Simulation summary

Se-substituted polar orthorhombic Hf0.5Zr0.5O2 (Pca2_1) with Se on 1.56% of the anion sites, zero external stress, one special quasi-random Hf16Zr16O63Se cell, domain-wall-free switching with interchange of the spacer and polar layers by r2SCAN+rVV10 (remark: not checked against measurements; another path to the same state is lower) → energy barrier for polarization reversal 83.4 meV per formula unit
cation-codoped polar orthorhombic Hf0.5Zr0.5O2 containing Ga (3.12% of cation sites) and P (3.12% of cation sites), fully relaxed, one Hf15Zr15GaPO64 SQS, lowest unconstrained polarization switching pathway found for 32 f.u. by DFT-r2SCAN (remark: not checked against measurements) → energy barrier for polarization reversal 23.7 meV per formula unit
wurtzite-structure ZnO with 8.33% of its cation sites occupied by Cd, film orientation (0001), biaxial strain 0%, one Zn44Cd4O48 SQS, switching path: uniform, via layered hexagonal by DFT-r2SCAN (remark: not checked against measurements) → energy barrier for polarization reversal 243.0 meV per formula unit, E_reversed − E_initial (dopants fixed in place) 0.0 meV per formula unit, c-axis spontaneous polarization, half the polarization change on switching 82.8 μC/cm²
GaN (wurtzite), Mg content 16.7% and Zr content 16.7% of cation sites, film orientation (0001), biaxial strain 0%, one Ga32Mg8Zr8N48 SQS, switching path: uniform, via layered hexagonal by DFT-r2SCAN (remark: not checked against measurements) → energy barrier for polarization reversal 335.6 meV per formula unit, E_reversed − E_initial (dopants fixed in place) -1.0 meV per formula unit, c-axis spontaneous polarization, half the polarization change on switching 118.7 μC/cm²
gadolinium-doped HfO2 in the polar Pca2_1 phase, Gd on 6.25% of cation sites with compensating V_O on 1.56% of O sites, uniform switching with polar-spacer interchange, (001) film, ε_biax = -1%, one quasirandom Hf30Gd2O63 cell by DFT (LDA) (remark: not checked against measurements) → energy barrier for polarization reversal 61.3 meV per formula unit, E_reversed − E_initial (dopants fixed in place) 23.3 meV per formula unit, c-axis spontaneous polarization, half the polarization change on switching 53.6 μC/cm²
AlN (wurtzite), Be content 16.7% and Sn content 16.7% of cation sites, σ = 0, Al32Be8Sn8N48 SQS (one configuration), homogeneous P reversal, wurtzite → h-BN-like → inverted wurtzite by r2SCAN+rVV10 (remark: not checked against measurements) → energy barrier for polarization reversal 291.4 meV per formula unit, E_reversed − E_initial (dopants fixed in place) -3.0 meV per formula unit, c-axis spontaneous polarization, half the polarization change on switching 133.6 μC/cm²
GaN (wurtzite), Mg content 8.33% and Zr content 8.33% of cation sites, (0001) film, in-plane biaxial strain +2%, a single quasi-random Ga40Mg4Zr4N48 configuration, best (lowest) unconstrained path found for reversing P in 48 f.u. by DFT-r2SCAN (remark: not checked against measurements) → energy barrier for polarization reversal 89.0 meV per formula unit
cation-codoped polar orthorhombic HfO2 containing Ba (6.25% of cation sites) and Mo (6.25% of cation sites), zero stress, one Hf28Ba2Mo2O64 SQS supercell, coherent switching, oxygen moving across the cation planes, Pbcm pathway by DFT-PBEsol (remark: not checked against measurements) → energy barrier for polarization reversal 127.4 meV per formula unit, E_reversed − E_initial (dopants fixed in place) 4.4 meV per formula unit, c-axis spontaneous polarization, half the polarization change on switching 70.1 μC/cm²